At the PBE level, TiNb2MoCo8 [P-4m2] (ε_biax = -2% in the (100) plane) shows a V/N of 12.1 Å³/atom.